Calculated properties

formula; case; theory; remark; result
dissociation of adsorbed N₂H₄ into 2 adsorbed NH₂ on Mo(110) at a Cp precoverage of 1.7 nm⁻²; in-plane cell area 1.75 nm²; RPBE//rev-vdW-DF2; -; "reaction barrier measured from the adsorbed reactant 0.22 eV; ETS − E(separately adsorbed products) 2.88 eV"
the reaction CH2C(C)C(C)CHCHC* → CH2C(C)CCHCHC* + C* on Ru(0001); -; r2SCAN+rVV10//rev-vdW-DF2; the same calculation in rev-vdW-DF2 missed its lab check; reaction barrier measured from the adsorbed reactant 1.33 eV
the reaction Ir(EtCp)(cod)* → Ir(cod)* + (EtCp)* on Ir(111) precovered with 1.2 (EtCp) per nm²; 1.61 nm² cell, cod: 1,5-cyclooctadiene; optB88-vdW//rev-vdW-DF2; "the same calculation in rev-vdW-DF2 missed its lab check on clean surfaces' barriers; the barrier may be too high, as the path starts above the reactants' lowest state; the saddle is mainly another motion than the bond's breaking"; reaction barrier measured from the adsorbed reactant 1.34 eV
Rh(cyclo[C(CHCH₃)CHCHCHCH])(chd)* → Rh(chd)* + cyclo[C(CHCH₃)CHCHCHCH]* on Rh(111); chd: 1,3-cyclohexadiene; r2SCAN+rVV10//rev-vdW-DF2; "the same calculation in rev-vdW-DF2 missed its lab check; the barrier may be far too high, as the path may not begin at the reactant's lowest pose; the saddle is mainly another motion than the bond's breaking; the slab's lower magnetic state isn't used"; reaction barrier measured from the adsorbed reactant 0.64 eV
Cl-transfer step from adsorbed WCl₄ to the W(110) surface, WCl₄* → WCl₃* + Cl*; -; r2SCAN+rVV10//rev-vdW-DF2; "the same calculation in rev-vdW-DF2 missed its lab check; further bonds break past the saddle"; reaction barrier measured from the adsorbed reactant 0.00 eV
the reaction MoF6* → MoF5* + F* on Si-terminated tetragonal MoSi2(112) precovered with 16.9 Si per nm²; 1.24 nm² cell; rev-vdW-DF2; "this method missed its lab check on clean surfaces' barriers; the layer rearranges into a lower form than its reference; the layer has a lower arrangement that the search missed; the surface itself rearranges; counts from the reactant's rearranged layer; only an estimate, as no saddle converged; further bonds break past the saddle"; reaction barrier measured from the adsorbed reactant 0.08 eV
reaction AlH3(N(CH3)3)* → AlH2(N(CH3)3)* + H* on Al-terminated θ-CuAl2(001) precovered with 21.9 Cu per nm²; in-plane cell area 1.46 nm²; r2SCAN+rVV10//rev-vdW-DF2; "the same calculation in rev-vdW-DF2 missed its lab check on clean surfaces' barriers; the surface itself rearranges; the layer rearranges into a lower form than its reference; an adsorbed state may be short-lived; it may split as it lands; the layer has a lower arrangement that the search missed; the barrier may be far too high, as the path may not begin at the reactant's lowest pose; counts from the reactant's rearranged layer; the top may be too high, as its layer is in a higher form than the reactant's; the layer is metastable; the top lies below the separated reactants or products"; reaction barrier measured from the adsorbed reactant -0.17 eV
the reaction Al(CH3CH(CH2)CH3)(Cp)* → Al(Cp)* + CH3CH(CH2)CH3* on Al-terminated RuAl(100); -; rev-vdW-DF2; "this method missed its lab check; the saddle has no imaginary mode on a rigid slab"; reaction barrier measured from the adsorbed reactant 0.74 eV